First-principles data

Calculations on Pb substituting for Ag in Pt2AuAg3 [P-3m1] (1 in 18) with r²SCAN yield a lattice parameter a of 5.687 Å, a lattice parameter c of 7.134 Å, an average bond length at the dopant site (12 nearest neighbors) of 2.926 Å and a ΔV/V (per-atom volumes) of 1.512 %. Calculations on the (11-20) surface of TaV3Ga2C2 (tantalum vanadium gallium carbide) [P3m1] (5.9 Å thick) with r2SCAN+D3(BJ)-ATM yield a D(E) averaged from about 0.2 eV below to about 0.2 eV above EF of 0.648 states/eV per atom. Calculations on tellurium on the copper site (Te_Cu) in rhombohedral β-CuCNS (1 in every 8 substituted) with r²SCAN (remark: doubtful: differences from other cells or methods may come from unequal k-meshes, smearings or other settings) yield a highest spin moment of any atom of 0.226 μ_B. Calculations on a neutral vacancy on the zinc sublattice (V_Zn) (site 3 of 6) in Zn6S3SeTe2 [Cm] (24-atom host supercell, chemical potentials taken from the elemental phases) with WC (remark: doubtful: it includes the strain energy of another functional's geometry) yield an energy of formation of 2.8 eV.